First-principles data

| compound | space group | method | bulk modulus B<sub>0</sub> [GPa] |
|---|---|---|---|
| NiZrGeAs | #129 | MACE-MPA-0 (machine-learned potential) | 138 |